r2SCAN run on cubic ZrN (remark: without LO-TO splitting) finished: highest zone-center phonon frequency = 489 cm-1
r2SCAN run on IrAgCu2 (I-4m2, No. 119) (remark: without LO-TO splitting) finished: highest zone-center phonon frequency = 216 cm-1
PBEsol run on cubic diamond (C), +2% biaxial strain in the (001) plane, other dimensions held (remark: without LO-TO splitting) finished: highest zone-center phonon frequency = 1265 cm-1; vs experiment: unstrained C (diamond, Fd-3m): highest zone-centre phonon 1332 cm⁻¹ (single crystal, T2g, Raman)
optB88-vdW run on CuMgPdSn (F-43m, No. 216) (remark: without LO-TO splitting) finished: highest zone-center phonon frequency = 250 cm-1